1. clean GaN(000-1)-(2×2) surface with Ga adatoms, reaction H2(g) → H* + H* (dissociative adsorption; H goes to the N rest atom and H to the Ga adatom) at an adatom and the nearest rest atom (bare Ga and bare N), 1.05 nm² cell: transition-state theory on r2SCAN+rVV10 (remark: this method missed its lab check on barriers) log10 of the rate of crossing the barrier in s⁻¹ (from the gas at 1 Torr, per free site, 700 °C) 2.5, log10 of the rate of crossing the barrier in s⁻¹ (from the gas at 1 Torr, per free site, 900 °C) 2.7, log10 of the rate of crossing the barrier in s⁻¹ (from the gas at 1 Torr, per free site, 1100 °C) 2.9
2. one Ag atom on free-standing pristine monolayer 1H-MoS2, where it lands: r2SCAN+rVV10 Bader charge of Ag 0.29 e, Hirshfeld moment of Ag 0.41 μB, net spin moment 1 μB, shortest Ag-S distance 2.71 Å
3. gaseous PCl(NHtBu), name: (tert-butylamido)chlorophosphorus: ωB97M-V//ωB97X-D3(BJ) (remark: not checked against measurements) adiabatic ionization energy 6.48 eV
4. quartz (O2Si) (P3_221), substitutional Sn impurity at the Si site (SnSi), net spin 0 μB at charge 0 and 1 μB at charge -1: r2SCAN meta-GGA (remark: the same atoms are lower as another defect; such values missed their lab check) relaxation energy (charge 0, from the geometry of charge -1) 1.98 eV, relaxation energy (charge -1, from the geometry of charge 0) 1.45 eV
5. low-density amorphous InGaZnO4 (5.53 g/cm³), Zn atom (bonded to 4 O; 3.56 Å from the defect) at an O vacancy holding two H (charge +2; as one H on metal and a hydroxyl; the missing O was bonded to 1 In, 1 Ga and 1 Zn; nearest metals Zn at 1.9 Å, In at 2.1 Å, Ga at 2.7 Å, Zn at 3.4 Å and Zn at 3.4 Å): LAK on r2SCAN geometries (remark: such values missed their lab check; a learned potential made the glass) quadrupole coupling C_Q of ⁶⁷Zn 29.1 MHz
6. step TaF2* + H* → TaF* + HF* on Al3Ta(110) with Al termination: rev-vdW-DF2 (remark: this method puts whole depositions too far uphill) reaction energy (each species adsorbed separately) 1.55 eV
7. clean Mo(110) surface, H2O adsorbed on a full inhibitor layer of aniline (bound by aniline → C6H6N* + ½ H2; 2.6 per nm²), 1.54 nm² cell: r2SCAN+rVV10 (remark: this method missed its lab check on layers' densities and losses) molecular adsorption energy (negative if bound) -0.29 eV
8. electron-induced heterolytic dissociation Ru(CO)2(N2) → Ru(CO)2⁻ + N2⁺ in the gas phase: r2SCAN-D4//ωB97X-D3(BJ) (remark: not checked against measurements) thermochemical threshold energy at 0 K 15.06 eV
9. In-Ga-O in the amorphous phase (In:Ga at. ratio 3:1), O atom (neighbours Ga at 1.86 Å (which has 4 O), In at 2.09 Å (6 O), In at 2.15 Å (6 O); 3.41 Å from the defect) at an O vacancy (charge +2; the missing O was bonded to 3 In and 1 Ga; nearest metals In at 2.4 Å, In at 2.4 Å, In at 2.7 Å, Ga at 3.0 Å and Ga at 3.5 Å), 1 eV broadening, energy scale calibrated to ZnO's measured peak: LAK with a full core hole on r2SCAN geometries (remark: not checked against measurements; a learned potential made the glass; includes a lasting rearrangement of the glass) peak cross-section of the O K-edge absorption (1st of 2 peaks) 1.01 Mb, peak cross-section of the O K-edge absorption (2nd of 2 peaks) 0.84 Mb
10. hydrogen-covered (100) face of Si0.5Ge0.5 (2×1 phase, one H bound to each dimer atom), band of the Si-H stretch of SiH bonded to three Ge (one mode per cell) at the reacting site before the step Si-H* + HfCl4 → Si-HfCl3* + HCl, 1.2 nm² cell: r2SCAN+rVV10 (remark: one random arrangement of the alloy) harmonic wavenumber 2160 cm-1, anharmonic wavenumber (Morse estimate) 2078 cm-1, harmonic wavenumber with D in place of H 1554 cm-1
11. step from cyclo[CH(O)CHCH2CH2CHCH]* and O* (initial state) to cyclo[CH(O)CHCH2CHCHCH]* and OH* (final state) on the Ir(111) facet: rev-vdW-DF2 (remark: this method missed its lab check; a lower path, on which other bonds change too, may exist) activation barrier from the separately adsorbed reactants 1.22 eV
12. NiAs-type IrSn: PBEsol + Boltzmann transport (remark: the same calculation in r2SCAN missed its lab check) phonon-limited resistivity at 673 K (along a) 17.9 μΩ cm, phonon-limited resistivity at 673 K (along c) 39.3 μΩ cm, phonon-limited resistivity at 673 K (averaged over directions) 21.9 μΩ cm
13. clean W(110) surface, reaction Ru(tmm)(CO)3 → Ru(tmm)(CO)2* + CO* (Ru(tmm)(CO)3 = tricarbonyl(trimethylenemethane)ruthenium) at a full inhibitor layer of butanethiol (bound by BuSH → C4H9* + S* + ½ H2; 2.7 per nm²), 1.48 nm² cell: r2SCAN+rVV10 (remark: the inhibitors move aside, over an unknown barrier) Bader charge of the reacting W atom at the transition state 0.49 e, Bader charge of the reacting Ru atom at the transition state 0.82 e, Bader charge of the reacting C atom at the transition state 0.20 e
14. beta-N4Si3, substitutional As impurity at the N site (AsN), on the N site with 3 Si neighbours at a mean 1.73 Å, net spin 0 μB at charge +2 and 1 μB at charge +1: DD-r2SCAN (remark: one charge is never the lowest (negative U); such values missed their lab check) emission width at 0 K (electron capture at charge +2) 0.65 eV, emission width at 0 K (hole capture at charge +1) 0.43 eV
15. aqueous Si–N bond cleavage in SiF3-NHSiH3 (Si3N4 cluster model) by H2O with the assistance of H2SO4, 3 further explicit waters, etchant at 1 mol/L, its parts already together, associative path: LC-ωPBE-D3(BJ)/SMD//B3LYP-D4 (remark: this method missed its lab check; the change with temperature is unreliable; rough, as its top isn't a saddle; ωB97M-V's Si-N barriers are far below those from measured etch rates) log10 of the Eyring rate per bond in s⁻¹ (80 °C, 1 mol/L of preassociated etchant) 4.7, log10 of the Eyring rate per bond in s⁻¹ (160 °C, 1 mol/L of preassociated etchant) 4.6
16. an isolated pair of neutral K and Pd atoms, lowest electronic state found, head-on collision, by centre-of-mass energy: scalar-relativistic r2SCAN (remark: not checked against measurements) distance of closest approach (at 1 eV) 1.833 Å, distance of closest approach (at 3 eV) 1.711 Å, distance of closest approach (at 10 eV) 1.517 Å, distance of closest approach (at 30 eV) 1.296 Å, distance of closest approach (at 100 eV) 1.031 Å, distance of closest approach (at 300 eV) 0.806 Å
17. polar orthorhombic (Pca21) HfO2 with Ca on 3.12% of the cation sites and compensating vacancies on 1.56% of the O sites, (111) film at +1% biaxial strain, one quasi-random Hf31CaO63 cell: HSE06 on r2SCAN+rVV10 geometries (remark: not checked against measurements) theoretical band gap (counting any defect levels) 5.20 eV
18. Cl interstitial in amorphous In-Ga-Zn-O (In:Ga:Zn = 3:2:1), at a site where it rests at charge -1 as a chloride ion, with Cl bonded to Ga at 2.44 Å, In at 2.55 Å, In at 2.69 Å, Fermi level at the conduction band minimum, against ½Cl2: r2SCAN meta-GGA (remark: a learned potential made the glass; not checked against measurements; one site in one model) formation energy (charge -1) -0.32 eV
19. bare Mo(110) as against amorphous SiO2 with 4.1 × 10¹⁴ OH/cm², initial uptake of Mo(CO)6 after the inhibitor C6H6 (100 Pa; a full layer wherever it stays), precursor at 10 Pa: transition-state theory on optB88-vdW//r2SCAN+rVV10 (no better than guessing on published processes) (remark: r2SCAN+rVV10 missed its lab check on sticking probabilities; first steps on ideal surfaces, not a film's selectivity; one patch of a glass that a learned potential made; the slab has a lower form; this approach missed its lab check on selectivity; uptake on Mo(110) is rough) log10 of the uptake rate on Mo(110) over that on SiO2 (150 °C) 0.3, log10 of the uptake rate on Mo(110) over that on SiO2 (250 °C) 0.0, log10 of the uptake rate on Mo(110) over that on SiO2 (350 °C) -0.2
20. HF2⁻ attack on a SiH2(OH)-GeH3 cluster representing SiGe with Si–Ge bond rupture in aqueous medium, 3 further explicit waters, etchant at 1 mol/L, associative path: DLPNO-CCSD(T)/CBS//B3LYP-D4 plus ωB97M-V/SMD solvation (remark: this method missed its lab check; the change with temperature is unreliable; ωB97M-V's barriers for Ge and SiGe are far above those from measured etch rates) log10 of the Eyring rate per bond in s⁻¹ (80 °C, 1 mol/L of etchant) 2.6
21. Hf(NEtMe)4 adsorbed on amorphous HfO2 with 6.7 OH per nm², coverage 0.42 per nm², reacted: HfC12H33N4 (with H from the surface, on O): RPBE-D3//r2SCAN+rVV10 (remark: not checked against measurements; one small patch, and a learned potential made the glass; other products may be lower) reactive adsorption energy from the gas (negative if exothermic) -2.26 eV
22. the gas-phase dissociation CoCl2(tmeda)⁻ → CoCl2⁻ + tmeda, tmeda: tetramethylethylenediamine: ωB97M-V//ωB97X-D3(BJ) (remark: not checked against measurements) dissociation energy at 0 K 0.34 eV
23. coincidence interface of Mo(110) with TiN(001), matched at 12:10 surface cells, rotated by 26.2°, TiN strained by -1.9% and -4.1%: r2SCAN+rVV10 (remark: the same calculation in r2SCAN missed its lab check; an idealized interface; the partner is strained, as a thick film wouldn't be) work of adhesion 2.82 J/m², work of separation (each face keeping its interfacial atoms) 3.62 J/m²
24. AsIn4P3 (P-43m), substitutional O impurity at the P site (OP), an ordered alloy: r2SCAN+rVV10 with HSE06 band edges (remark: a charge may not be stable; this method missed its lab check) transition level above valence band (+1/0) 0.94 eV, transition level below conduction band (+1/0) 0.21 eV, transition level above valence band (0/-1) 1.07 eV, transition level below conduction band (0/-1) 0.08 eV